First-principles data

[r²SCAN+rVV10] C4H12Cl2PdS2 (space group P21/c): hole mass (along a) = 13 m_e
[r²SCAN+rVV10] La6AsS5 (space group C2/m): electrons per atom (filled shells, La 5d) = 2.0, electrons per atom (filled shells, La 4f) = 0.2, band centre from the Fermi level (filled shells, La 4f) = -2.45 eV, electrons per atom (filled shells, As 4s) = 1.4, band centre from the Fermi level (filled shells, As 4s) = -10.69 eV, electrons per atom (filled shells, As 4p) = 3.7
[DFT (r2SCAN)] LuNiGe2 (space group Cmcm): shear modulus = 35.4 GPa, Young's modulus = 96.1 GPa, Poisson ratio = 0.36, density = 9.30 g/cm³, hydrostatic bulk modulus = 112 GPa, universal anisotropy index = 1.4
[r²SCAN+rVV10] NaTlBr2 (space group R-3m): mean Bader basin volume (Na) = 9.7 Å³, mean Bader basin volume (Tl) = 31.9 Å³, mean Bader basin volume (Br) = 40.1 Å³
[DFT (r2SCAN)] ScRuSb2 (space group P4/nmm): states at Fermi level with spin-orbit coupling = 0.37 per eV per atom
[r²SCAN+rVV10] C6H4Cl2CuN2 (space group P21/c): hole mass (along a) = 1.4 m_e
[DFT (r2SCAN)] YOF (space group Pnma): mean Bader basin volume (Y) = 12.1 Å³, mean Bader basin volume (O) = 14.9 Å³, mean Bader basin volume (F) = 12.2 Å³
[r²SCAN+rVV10] Y4RhTe2S (space group P2/m): permittivity at 633 nm (ε1) = 8.1, permittivity at 633 nm (ε2) = 5.5